Simulation summary

At the HISS level, the H interstitial near the SiO2/4H-SiC(1-100) interface (d = 1.8 Å from interface 2 into a-SiO2, bonding: 1 O (q = +1), 1 C (q = -1)) (remark: one site in one model; shallow levels aren't counted; the H stays a proton, with its electrons on the stack's own atoms; its depth differs with its charge) shows a most stable defect charge state at the valence-band edge of 4H-SiC of 1 e and a defect charge state with the Fermi level at the conduction band edge of 4H-SiC of -1 e.